DFT results

SiO₂(101) (α-cristobalite, 4.9 single silanols/nm²), band of the O-H stretch of weakly hydrogen-bonded OH bonded to Si (2 modes per cell) at the reacting site after the step O-H* + Si(nPr)(OMe)3 → O-Si(nPr)(OMe)2* + MeOH, 1.6 nm² surface cell by r2SCAN+rVV10 (remark: such values missed their lab check in r2SCAN+rVV10; the product may have lower forms) => harmonic wave number of the lowest-energy mode in the band 3718 cm-1, maximum harmonic wavenumber among the band's modes 3736 cm-1
Si(110) covered with hydrogen except at the reacting site, band of the bend of SiH bonded to three Si (6 modes per cell) at the reacting site after the step SiH2Cl2(g) → SiHCl2* + H* (at two bonded surface atoms (bare Si and bare Si)), 1.3 nm² surface cell by r2SCAN+rVV10 (remark: the product may have lower forms) => harmonic wave number of the lowest-energy mode in the band 615 cm-1, maximum harmonic wavenumber among the band's modes 651 cm-1
β-Si3N4(0001) with 6.0 F and 6.0 NH per nm², band of the N-H stretch of NH bonded to two Si (9 modes per cell), 1.5 nm² surface cell by r2SCAN+rVV10 (remark: such values missed their lab check in r2SCAN+rVV10) => harmonic wave number of the lowest-energy mode in the band 3531 cm-1, maximum harmonic wavenumber among the band's modes 3535 cm-1
Ge(100)-(2×1) with coadsorbed OH and H (one pair per dimer, all OH along one edge of the dimer row), band of the Hf-N stretch of N bonded to two C and Hf (mixed with the rock of CH3 bonded to N; 2 modes per cell) at the reacting site after the step O-H* + Hf(NMe2)4 → O-Hf(NMe2)3* + HNMe2, 1.3 nm² surface cell by r2SCAN+rVV10 (remark: the product may have lower forms) => harmonic wave number of the lowest-energy mode in the band 508 cm-1, maximum harmonic wavenumber among the band's modes 538 cm-1, vibrational wavenumber (harmonic, probing field normal to the surface) 528 cm-1, harmonic frequency ω as probed by a surface-parallel IR field 513 cm-1
AlN(10-10) surface with each top-layer Al capped by one NH₂ and each top-layer N by one H, band of the antisymmetric deformation of CH3 bonded to Si (6 modes per cell) at the reacting site after the step N-H* + SiMe3(NMe2) → N-SiMe3* + HNMe2, 0.9 nm² surface cell by r2SCAN+rVV10 (remark: the product may have lower forms) => harmonic wave number of the lowest-energy mode in the band 1428 cm-1, maximum harmonic wavenumber among the band's modes 1457 cm-1, vibrational wavenumber (harmonic, probing field normal to the surface) 1455 cm-1, harmonic frequency ω as probed by a surface-parallel IR field 1441 cm-1
hydroxylated monoclinic HfO2(-111), with 2.3 terminal OH and 2.3 bridging OH per nm², band of the C-H stretch of CH bonded to two C (5 modes per cell) at the reacting site after the step OH* + aniline → NHPh* + H2O, 1.3 nm² cell by r2SCAN+rVV10 (remark: such values missed their lab check in r2SCAN+rVV10; the product may have lower forms) => harmonic wave number of the lowest-energy mode in the band 3137 cm-1, maximum harmonic wavenumber among the band's modes 3183 cm-1, vibrational wavenumber (harmonic, probing field normal to the surface) 3167 cm-1